Bi2FeTa3O12 in Pc was studied in r²SCAN+U, where its lowest optical vibration at Γ equals 34 cm⁻¹.